Simulation summary

| crystal | symmetry | system | functional | remark | result |
|---|---|---|---|---|---|
| HfZrO4 | Pc | C on O's site next to N on O's site, polar orthorhombic phase, Hf and Zr in alternate (001) planes, charge 0, spin 1/2, on the O site with 2 Hf and 2 Zr at a mean 2.19 Å and the O site with 2 Hf and 2 Zr at a mean 2.19 Å, about C1 symmetry, nucleus: Hf with 6 O at 2.07 to 2.22 Å and 1 C at 2.38 Å, 2.38 Å from the atom with the most spin | PBEsol on HSE06 geometries | the isotropic part lacks core polarization | ¹⁷⁷Hf Fermi contact hyperfine interaction 61.2 MHz; ¹⁷⁷Hf dipolar HFC A$_{dip}$ (A∥ = A$_{iso}$ + 2A_dip) 5.13 MHz |
| cleavage by aqueous HCl of the W–N bond in a WO$_{2}$(OH)-NHWO$_{2}$OH cluster modeling the oxidized surface of tungsten nitride | - | reactants plus 3 explicit H2O, preformed etchant complex conc. 1 M, incoming group attaches to the metal first | ωB97M-V/C-PCM//B3LYP-D4 | this method missed its lab check; the change with temperature is unreliable; the metal has fewer neighbors than in many solids, so may react far more easily than its film; the metal may hold too few waters; ωB97M-V's barriers on metals are below measured ones; forms with a further bridge, which can be much lower, were left out | common logarithm of the transition-state theory (TST) rate per bond per second with 1 molar pre-associated etchant at 80 °C 6.7 |
| the reaction SiOC(CF3)(CHC(CF3)(O))* → hfac* + Si* on Ir(100) | - | hfac: hexafluoroacetylacetonate | optB88-vdW//rev-vdW-DF2 | not checked against measurements | energy of reaction with all species adsorbed separately -0.52 eV |
| free-standing α-Al$_{2}$O$_{3}$(0001) slab (corundum, R$\bar{3}$c) with 7 cation layers | - | indexed with a 4.8 × 4.8 × 13.0 Å unit cell, 2×2 lateral cell, unpassivated faces, 2 Mg at Al sites plus 1 vacant O site per 78 Å² cell, dopants in the next-to-outermost cation layer | r2SCAN+rVV10 | not checked against measurements; the k-mesh can miss a band edge | ionisation energy I for the face near the dopant sites 6.54 eV; ionisation potential of the surface furthest from the dopants 6.65 eV; electron affinity χ on the dopant side 2.10 eV; surface electron affinity on the side of the slab furthest from the dopant atoms 2.22 eV; calculated energy gap (counting any surface states) 4.43 eV |
| Al(CH3CH(CH2)CH3)3* + RuF5* → Al(CH3CH(CH2)CH3)3F* + RuF4* on the Al/Ru-terminated RuAl(110) surface | - | - | r2SCAN+rVV10//rev-vdW-DF2 | the same calculation in rev-vdW-DF2 missed its lab check; close to its periodic image, so may depend on the cell's size; the slab's lower magnetic state isn't used; further bonds break past the saddle | activation barrier with respect to the separately adsorbed reactants 0.36 eV |
| Ni3Si | Pm-3m | Co on Si's site | RPBE on r2SCAN geometries | not checked against measurements | solution energy of Co relative to bulk Co and bulk Si 2.28 eV |
| amorphous In-Ga-Zn oxide (In:Ga:Zn = 2:1:2) | - | In atom (bonded to 5 O; to 4 O without the defect; 3.70 Å from the defect) at an O vacancy (charge 0; the missing O was bonded to 2 In and 1 Zn; nearest metals In at 1.7 Å, In at 1.9 Å, Zn at 2.0 Å, Zn at 2.9 Å and Ga at 3.6 Å) | r²SCAN | such values missed their lab check, which had only other elements; a learned potential made the glass | indium-115 quadrupolar coupling C_Q 230 MHz; electric field gradient asymmetry parameter 0.51 |
| an extra Co atom in amorphous La2Hf2O7 | - | charge +1, Fermi level at mid-gap, mean over cells' lowest sites | r²SCAN | not checked against measurements; a learned potential made the glass; the glass settled further in some cells | dissolution energy relative to bulk Co 1.19 eV; solution energy relative to a free Co atom -3.43 eV |
| amorphous Ga-Zn mixed oxide with a molar Ga-to-Zn ratio of 2:1 | - | O atom (neighbours Ga at 1.87 Å (which has 4 O), Ga at 1.87 Å (4 O), Zn at 1.92 Å (4 O); 3.9 Å from the defect) at an O vacancy (charge 0; the missing O was bonded to 3 Ga; nearest metals Ga at 1.4 Å, Ga at 2.2 Å, Ga at 2.8 Å, Zn at 3.3 Å and Ga at 3.3 Å), spectrum broadened by 1 eV, photon energies calibrated using the experimental ZnO peak | r2SCAN with half a core hole | not checked against measurements; a learned potential made the glass | O K-edge absorption cross section at the 1st of 5 peaks 1.06 Mb; X-ray absorption cross-section σ at the 2nd of 5 O K-edge peaks 1.05 Mb; O K-edge XANES intensity at the top of peak 3 of 5 (as a cross section) 0.76 Mb; O K-edge XAS peak cross-section (peak 4 of 5) 0.77 Mb; O K-edge XAS peak cross-section (peak 5 of 5) 0.68 Mb |
| As_Ga substitutional defect near the HfO$_{2}$/GaAs(110) interface | - | distance 7.1 Å into GaAs from interface 2, (110) lower face of GaAs meeting HfO$_{2}$, site coordinated by 4 As | HSE | one site in one model | M$_{tot}$ (spin) for charge state -2 0.00 Bohr magnetons; shortest interatomic distance from the As atom to a bonded neighbour, Ga, charge state -2 2.459 angstrom; IAO partial charge on As (charge state -2) 0.04 e |
| orthorhombic P | #64 | black phosphorus structure, a < c < b, uniaxial tension along [100], other stresses relaxed | rev-vdW-DF2 | - | tensile stress (true) at 1% extension 1.37 GPa; tensile stress (true) at 2.5% extension 3.12 GPa; tensile stress (true) at 5% extension 5.34 GPa; tensile stress (true) at 7.5% extension 7.05 GPa; tensile stress (true) at 10% extension 8.88 GPa; tensile stress (true) at 12.5% extension 10.9 GPa |
| tetragonal Mo1 Si2 | #139 | 0.2 atomic percent excess molybdenum | PBEsol + dilute-defect thermodynamics | the same calculation in r2SCAN missed its lab check on diffusion in compounds; a lower path may exist; may not be converged with the cell's size | in-plane (⟂ c) effective diffusion activation energy at 300 °C, Mo vacancy mechanism, including formation and migration terms 10.69 eV; total effective activation energy Q for diffusion perpendicular to the c axis by the Si antisite/vacancy defect pair at 300 °C, sum of formation and migration terms 16.97 eV; effective E$_{a}$ of diffusion by the divacancy mechanism at 300 °C, basal plane, sum of formation and migration energies 9.29 eV; in-plane (basal) effective diffusion activation energy for interstitial Mo at 300 °C, sum of formation and migration energies 7.05 eV |
| SiBr2CH3 adsorbed on Sc/Si-terminated ScSi(010) (axes c < a < b) | - | - | optB88-vdW//rev-vdW-DF2 | the same calculation in rev-vdW-DF2 missed its lab check; some starts fell apart, so it may be short-lived | formation energy (gas-phase reference states: CH$_{4}$, SiH$_{4}$, HBr, H$_{2}$) -3.39 eV |
| HfO$_{2}$(001) (monoclinic, clean surface) | - | C atom (bonded to 2 H and 2 C; one of 2 alike) of intact adsorbed Ru(EtCp)2, coverage = 0.95/nm2 | r2SCAN ΔSCF on r2SCAN+rVV10 geometries | not checked against measurements; the surface is metastable, as it has a lower form; partly dissociated, with a bond stretched by over 18%; a bond of the surface opens | core-level C 1s binding-energy shift (relative to C bonded to 2 H and 2 C in gaseous Ru(EtCp)2) -0.06 eV; initial-state part of the C 1s shift (relative to C bonded to 2 H and 2 C in gaseous Ru(EtCp)2) 0.92 eV; final-state (screening) part of the C 1s shift (relative to C bonded to 2 H and 2 C in gaseous Ru(EtCp)2) -0.98 eV |
| luzonite Ga$_{3}$AlAs$_{4}$ | - | Cr replacing Ga ($\mathrm{Cr_{Ga}}$), ordered structure, atoms exchanged with the bulk elements | r2SCAN with HSE06 band edges | not checked against measurements | formation energy for E$_{F}$ in the middle of the band gap 1.54 eV; most stable charge state with the Fermi level at midgap 0.00 e |
| F on O's site in amorphous Ga-Zn oxide (Ga:Zn = 1:2) | - | at an O site originally bonded to Ga at 1.86 Å, Ga at 1.88 Å, Zn at 1.96 Å | HSE | a learned potential made the glass; not checked against measurements; one site in one model | Fermi level, counted upwards from the conduction band minimum, at which the ion takes two electrons and parts into a neutral O vacancy and a distant ion (charge +1) 0.17 eV |
| cubic BN | - | Ni replacing B ($\mathrm{Ni_{B}}$), spin state with total moment 2 μB for defect charge +1 and 3 μB for defect charge 0 | r²SCAN | this method missed its lab check | (+1/0) charge transition level above the VBM 0.14 eV; (+1/0) charge transition level below the CBM 4.85 eV |
| reaction Pt(CH3)2(cod)* → Pt(CH2)(CH3)(cod)* + H* on Pt(111) | - | cod: 1,5-cyclooctadiene | harmonic transition-state theory on rev-vdW-DF2 | this method missed its lab check on barriers; it probably has a faster way to split | base-10 logarithm of the forward reaction rate constant in s⁻¹ at 200 °C 5.7; base-10 logarithm of the forward reaction rate constant in s⁻¹ at 300 °C 7.0; base-10 logarithm of the forward reaction rate constant in s⁻¹ at 400 °C 7.9; log10 of the reaction probability per incident gas molecule at 300 °C 0.0 |
| zinc-blende SiC | - | Si-vacancy-assisted migration of Si-site Sb, path: the lowest for long-range travel, charge 0 | HSE | not checked against measurements | ΔP$_{min}$, lowest principal value of the transition-state elastic dipole tensor less the orientational average of the ground-state one (P > 0 for expansion) 5.3 eV; ΔP$_{2}$ (ΔP$_{1}$ ≤ ΔP$_{2}$ ≤ ΔP$_{3}$), principal values of the saddle-point elastic dipole minus the orientation-averaged ground-state dipole, positive = expansive 20.7 eV; largest principal value of the saddle-point elastic dipole tensor relative to the orientationally averaged ground-state dipole tensor (positive for lattice expansion) 28.4 eV |
| wurtzite AlN | #186 | Li–Ca complex ($\mathrm{Li_{Al}}$–$\mathrm{Ca_{Al}}$), charge 0, spin 1/2, about C1 symmetry, nucleus: N with 1 N at 1.39 Å, 2 Al at 1.99 to 2.01 Å, 1 Li at 2.04 Å and 1 Ca at 2.48 Å, with the most spin | DD-PBE0 on HSE06 geometries | - | isotropic part of the nitrogen-14 hyperfine tensor 16.8 MHz; ¹⁴N dipolar HFCC A$_{dip}$ (A∥ = A$_{iso}$ + 2A_dip) 21.5 MHz; spin density integrated over the atom's Voronoi cell 0.406 electrons |
| amorphous SiO$_{2}$ surface with 4.1 OH groups per nm² | - | band of the antisymmetric deformation of CH3 bonded to N (mixed with the antisymmetric deformation of CH3 bonded to C; scissor of CH2 bonded to C and N; 5 modes per cell) at the reacting site before the step O-H* + (O)2Hf(NEtMe)2* → (O)3Hf(NEtMe)* + HNEtMe (earlier: Hf(NEtMe)4 binds at O-H and loses NEtMe as HNEtMe, then the grafted group loses NEtMe as HNEtMe to another O-H), A$_{cell}$ = 1.5 nm² | r2SCAN+rVV10 | such values missed their lab check in r2SCAN+rVV10; one small patch, and a learned potential made the glass | intensity-weighted ⟨ν̃_harm⟩ 1485 cm⁻¹; harmonic wavenumber after deuteration (H → D) 1066 cm⁻¹ |
| atomic Ni adsorbed on Ni-terminated δ-Ni2Si(100) (axes b < a < c) precovered with 5.7 CO per nm² | - | lateral cell area: 1.05 nm² | r2SCAN+rVV10//rev-vdW-DF2 | the same calculation in rev-vdW-DF2 missed its lab check on clean surfaces | formation energy with respect to Ni(s) 0.10 eV; ΔE$_{ads}$ relative to the clean surface (positive = weaker adsorption) -0.10 eV |
| C2/m β-Ga$_{2}$O$_{3}$ with 8.33% Re-for-Ga substitution (3.2×10²¹ dopants per cm³) | - | ordered neutral dopants, site CN = 6 (O neighbors), undoped-host lattice (r2SCAN), w/o SOC | TASK on r2SCAN geometries | not checked against measurements | band centre of the minority-spin Re d states in the conduction band above the VBM 5.95 eV; onset of the minority-spin Re d-derived conduction-band states above the VBM 5.60 eV; E$_{top}$ of the minority-spin Re d conduction-band level − E$_{VBM}$ 6.23 eV; occupation of the minority-spin Re d state in the CB 0.0 %; Re-projected weight of the minority-spin Re d level within the conduction band 78 % |
| amorphous In-Zn oxide (In:Zn = 1:2) | - | O atom (bonded to 4 Zn; 3.39 Å from the defect) at interstitial H (charge -1; as a hydroxyl; nearest metals Zn at 2.4 Å, Zn at 2.5 Å, Zn at 2.5 Å, Zn at 2.5 Å and In at 3.1 Å) | r²SCAN | such values missed their lab check; a learned potential made the glass; it may ionize in a larger cell; metals trap two of the electrons, and in HSE06 such forms are almost never as stable as charge +1; includes a lasting rearrangement of the glass | ¹⁷O C_Q 1.29 MHz; electric field gradient asymmetry parameter 0.40 |